We ran DFT-r2SCAN on NaLiRu2O6 (space group C2) (remark: doubtful: the cell and its end members may not have kept one structure) and found that its ΔH_mix relative to LiRuO3 (C2/m) and NaRuO3 (C2/m) is 20.87 meV atom⁻¹.